Simulation summary

- La10In3Sb3 (P-62m): LDA density of states within about 0.4 eV of the Fermi level 1.171 states/eV per atom
- Al4 I1 In4 S7 (P1, no. 1), dopant pair: middle: LDA density of states within about 0.4 eV of the Fermi level 0.086 states/eV per atom
- Ga8 Mg1 Ni6 (R-3, no. 148): r2SCAN density of states within about 0.4 eV of the Fermi level 0.317 states/eV per atom
- Ge4 Sn1 (C2/m, no. 12), neutral vacancy on the Ge sublattice (site 4 of 4), periodic cell with 30 atoms: HSE06 density of states within about 0.4 eV of the Fermi level 0.192 states/eV per atom
- Al2 Fe1 Mn1 (I-4m2, no. 119), Ge replacing Al (site 2 of 2), substitution level 1/18: TM density of states within about 0.4 eV of the Fermi level 0.616 states/eV per atom, spin polarisation near the Fermi level -46.89 %, net spin moment of the cell 44.27 μB, largest spin moment on one atom 2.770 μB
- Al3 Pt4 Sn1 Y2 (C222, no. 21), Cu replacing Pt (site 1 of 3), substitution level 1/12: r2SCAN density of states within about 0.4 eV of the Fermi level 0.445 states/eV per atom
- Ti2Si (P31m), neutral H interstitial, 27-atom cell: PBEsol density of states within about 0.4 eV of the Fermi level 0.638 states/eV per atom
- FeSi-type TcSi, neutral antisite Si on the Tc sublattice, periodic cell with 32 atoms: r2SCAN+rVV10 density of states within about 0.4 eV of the Fermi level 0.597 states/eV per atom
- 9R-BaRuO3 (R-3m), Al substituting for Ru (site 1 of 2), 1 in 6: HSE06 density of states within about 0.4 eV of the Fermi level 0.345 states/eV per atom
- Ir1 Mg1 O4 (Pnc2, no. 30): vdW-DF2 density of states within about 0.4 eV of the Fermi level 0.671 states/eV per atom
- Ca5 Sr3 (R-3m, no. 166), neutral vacancy on the Sr sublattice (next to 3 Ca and 9 Sr), periodic cell with 32 atoms: r2SCAN-L density of states within about 0.4 eV of the Fermi level 1.218 states/eV per atom
- Ni4 Pt1 U1 (R3m, no. 160): r2SCAN-L density of states within about 0.4 eV of the Fermi level 1.270 states/eV per atom
- Al2 Ga3 N3 Sb2 (Cm, no. 8): r2SCAN density of states within about 0.4 eV of the Fermi level 0.103 states/eV per atom
- As5 In7 Sb2 (C2/m, no. 12), Se replacing Sb, substitution level 1/4: rev-vdW-DF2 density of states within about 0.4 eV of the Fermi level 0.470 states/eV per atom
- Cu2 Ge1 S2 Se1 (Imm2, no. 44), Sn replacing Ge, substitution level 1/5: r2SCAN density of states within about 0.4 eV of the Fermi level 0.082 states/eV per atom
- InNiGe (F-43m), neutral Ge-on-In antisite, 24-atom cell: LDA density of states within about 0.4 eV of the Fermi level 0.388 states/eV per atom
- TiTa2Fe3 (P4/mmm), neutral Ti vacancy, 24-atom cell: PBEsol density of states within about 0.4 eV of the Fermi level 0.784 states/eV per atom, spin polarisation near the Fermi level 33.30 %, net spin moment of the cell 3.416 μB, largest spin moment on one atom 0.924 μB
- Au4 Ca1 Mg1 Y2 (R-3m, no. 166), Ti replacing Ca, substitution level 1/4: r2SCAN density of states within about 0.4 eV of the Fermi level 0.540 states/eV per atom
- S2 Se2 Ta1 W1, neutral vacancy on the Se sublattice (next to 1 Ta and 2 W) in a sheet, periodic cell with 36 atoms: r2SCAN density of states within about 0.4 eV of the Fermi level 0.371 states/eV per atom
- Au6 Ge3 Sr2 (P31m, no. 157): r2SCAN+SOC density of states within about 0.4 eV of the Fermi level 0.375 states/eV per atom
- CaMgNiGe2 (I-4m2), Zr substituting for Ca, 1 in 5: WC density of states within about 0.4 eV of the Fermi level 0.356 states/eV per atom
- TiNb3C2N2 (R3m), Se substituting for C (next to 3 Nb and 3 Ti), 1 in 8: HSE06 density of states within about 0.4 eV of the Fermi level 0.296 states/eV per atom
- Ir1 La2 Pd3 Sn4 (C222, no. 21), In replacing Pd (4-fold site), substitution level 1/9: PBEsol density of states within about 0.4 eV of the Fermi level 0.562 states/eV per atom
- Cr2 O6 Sc1 V1 (R3, no. 146), neutral antisite Sc on the vanadium sublattice, periodic cell with 40 atoms: PBEsol density of states within about 0.4 eV of the Fermi level 0.321 states/eV per atom, spin polarisation near the Fermi level -69.15 %, net spin moment of the cell 18 μB, largest spin moment on one atom 2.356 μB
- Ga1 Hf1 Mn4 (F-43m, no. 216), Cd replacing Ga, substitution level 1/4: r2SCAN (remark: doubtful: the cells may be in different spin or electronic states, so their differences needn't come from the stated change) density of states within about 0.4 eV of the Fermi level 0.841 states/eV per atom, spin polarisation near the Fermi level -24.05 %, net spin moment of the cell 23.01 μB, largest spin moment on one atom 3.142 μB
- Al3 Co1 Mn2 (P4/mmm, no. 123), neutral vacancy on the Co sublattice, periodic cell with 24 atoms: PBEsol density of states within about 0.4 eV of the Fermi level 0.557 states/eV per atom, spin polarisation near the Fermi level -25.64 %, net spin moment of the cell 18.04 μB, largest spin moment on one atom 2.332 μB
- Ca3 In1 N1 Sb2 (Immm, no. 71), Te replacing Sb, substitution level 1/10: HISS density of states within about 0.4 eV of the Fermi level 0.086 states/eV per atom
- As3 Ba2 Pd4 Zn1 (P-4m2, no. 115): PBEsol density of states within about 0.4 eV of the Fermi level 0.497 states/eV per atom
- Pt5 S5 Se4 Te1 (P3m1, no. 156): r2SCAN+D3(BJ)-ATM density of states within about 0.4 eV of the Fermi level 0.214 states/eV per atom
- Sc1 Te2 (C2/m, no. 12), Ti replacing Sc, substitution level 1/10: r2SCAN density of states within about 0.4 eV of the Fermi level 0.277 states/eV per atom
- B4 Fe7 Ni1 (Amm2, no. 38), neutral vacancy on the Fe sublattice (site 1 of 5), periodic cell with 36 atoms: r2SCAN density of states within about 0.4 eV of the Fermi level 0.439 states/eV per atom, spin polarisation near the Fermi level -40.21 %, net spin moment of the cell 47.5 μB, largest spin moment on one atom 2.709 μB
- BaZn3P3 (Pm-3n), neutral P vacancy, 28-atom cell: r2SCAN+SOC density of states within about 0.4 eV of the Fermi level 0.210 states/eV per atom